First-principles data

(11-20)-oriented MgLaNi2Ga2 surface (space group P-3m1, No. 164), 8.4 Å film / r²SCAN / workfunction: 3.83 eV
(010)-oriented AgAuS2 surface (space group C2/m, No. 12), 5.4 Å film / LDA / workfunction: 5.54 eV